DFT results

Q: What does PBEsol+SOC + Landauer transport give for the CsCl-type IrAl(110) / 4 atomic planes of rock-salt TiN(001) / CsCl-type IrAl(110) junction (written from the bottom layer up, lattice-matched with 7:10:7 surface cells, strains up to 0.6%, close-packed rows misoriented by 9° at the lower interface and 9° at the upper) (remark: the same calculation in r2SCAN missed its lab check on sharp joins of pure metals; an idealized interface)?
A: The specific resistance is 14.9 fΩ m², the mean electron reflection probability is 81.9 % and the Landauer conductance per area is 0.05489 ×10¹⁵ S/m².

Task: estimate the r2SCAN + harmonic transition-state theory result for C hopping between interstitial positions in RhSi (rhodium monosilicide) (Pnma) (transport along [010], the axis of lowest mobility) (remark: not checked against measurements).
Answer: log10 of the diffusivity in m²/s (100 °C) -23.5, log10 of the diffusivity in m²/s (400 °C) -15.9, log10 of the diffusivity in m²/s (800 °C) -12.4, activation energy of diffusion (Arrhenius slope at 400 °C) 1.27 eV and log10 of the diffusion prefactor D0 in m²/s (400 °C) -6.4

Q: What does DD-PBE0 on HSE06 geometries give for Sn on Hf's site next to Ti on Hf's site in monoclinic HfO2 (P21/c) (charge +1, spin 1/2, about C1 symmetry)?
A: The net spin on all the Hf atoms is -0.02 electrons, the net spin on all the O atoms is 1.05 electrons, the net spin on all the Sn atoms is 0.00 electrons and the net spin on all the Ti atoms is -0.04 electrons.

Q: What does HISS + transition-state theory with a kT/h prefactor give for Si dangling bond with two Si and one O back bonds near the Si(001)/SiO$_2$ interface (1.2 Å into the Si from interface 1, total charge +1, reaction: Si-H + H in a bond of the channel → bare Si + H2) (remark: one path at one site in one model; the reactants have a lower arrangement; the same calculation in HSE06 missed its lab check)?
A: The log10 of the zero-point-corrected forward rate per second (at 125 °C) is -2.6 and the log10 of the zero-point-corrected forward rate per second (at 400 °C) is 4.0.